Calculated properties

Task: estimate the VASP (PBE) result for the cation-first AlInP₂-on-Ga₃InAs₄ heterojunction at a strain of −1% (remark: positive if it keeps its carrier in the second material).
Answer: valence-band offset ΔEv 0.563 eV and CB offset 0.914 eV

Task: estimate the HSE06 with PBE spin-orbit shift and PBE potential alignment result for the cation-first InAs-on-AlGa₃Sb₄ heterojunction at a strain of +0.25% (remark: positive if it keeps its carrier in the second material).
Answer: valence-band offset ΔEv 0.419 eV and CB offset -1.02 eV

Q: What does our DFT code (r2SCAN) give for AlAs on In2PAs at +0.5% strain, cation first (remark: positive if it keeps its carrier in the second material)?
A: The valence-band offset ΔEv is 0.0675 eV and the CB offset is 0.666 eV.

Q: What does VASP (PBE) give for the cation-first In₄PAs₃-on-AlIn₃As₄ heterojunction at a strain of +0.25% (remark: positive if it keeps its carrier in the second material)?
A: The valence-band offset ΔEv is -0.0986 eV and the CB offset is -0.204 eV.

Q: What does our DFT code (PBE) give for the cation-first In₄P₃As-on-GaInAs₂ heterojunction at a strain of +0.25% (remark: positive if it keeps its carrier in the second material)?
A: The valence-band offset ΔEv is 0.284 eV and the CB offset is 0.293 eV.

Q: What does HSE06 with PBE spin-orbit shift and PBE potential alignment give for In₂PAs/AlGaSb₂ (anion first, ε = −1% in AlGaSb₂) (remark: positive if it keeps its carrier in the second material)?
A: The valence-band offset ΔEv is 0.468 eV and the CB offset is -0.671 eV.

Q: What does VASP (LAK) give for MgZnSe₂/GaAs (anion first, ε = +0% in GaAs) (remark: positive if it keeps its carrier in the second material)?
A: The valence-band offset ΔEv is 0.923 eV and the CB offset is 0.499 eV.

Q: What does our DFT code (LDA) give for the cation-first Al₄PSb₃-on-GaSb heterojunction at a strain of +0% (remark: positive if it keeps its carrier in the second material)?
A: The valence-band offset ΔEv is 0.448 eV and the CB offset is 0.395 eV.